With r²SCAN+rVV10, we obtain for co-substituted antipolar Pbca-Hf0.5Zr0.5O2 with Sc at a cation fraction of 6.25% and Cl at an anion fraction of 3.12% (stress-free, one quasi-random Hf15Zr15Sc2O62Cl2 cell) an effective coordination number (ECN) of Sc of 6.0, a mean Sc bond length of 2.134 Å, an effective coordination number (ECN) of Hf of 6.8, a mean Hf bond length of 2.141 Å, an effective coordination number (ECN) of Zr of 6.7 and a mean Zr bond length of 2.149 Å.
With r²SCAN+rVV10, we obtain for cation-anion co-doped m-ZrO2 (P21/c), Sc on 3.12% of cation sites, H on 1.56% of anion sites (stress-free, one quasi-random Zr31ScO63H cell) an effective coordination number (ECN) of Sc of 6.8, a mean Sc bond length of 2.151 Å, an effective coordination number (ECN) of Zr of 6.7, a mean Zr bond length of 2.140 Å, an effective coordination number (ECN) of O of 3.5 and a mean O bond length of 2.141 Å.
With r²SCAN+rVV10, we obtain for monoclinic P21/c Hf0.5Zr0.5O2 co-doped with Sc (12.5%) and Mo (6.25%) on the cation sublattice (stress-free, one quasi-random Hf13Zr13Sc4Mo2O64 cell) an effective coordination number (ECN) of Sc of 6.5, a mean Sc bond length of 2.146 Å, an effective coordination number (ECN) of Hf of 6.7, a mean Hf bond length of 2.124 Å, an effective coordination number (ECN) of Zr of 6.6 and a mean Zr bond length of 2.134 Å.